CuFeO(AsO4) [C2/c] by r2SCAN+U → formation energy -1.35 eV/atom